First-principles data

crystal; space group; theory; remark; alloy formation enthalpy from the R3m parent compounds CdInSbS and HgInSbS [meV/atom]
Cd2HgIn3Sb3S3; Cm; BLYP; doubtful: it includes the strain energy of another functional's geometry; -3.304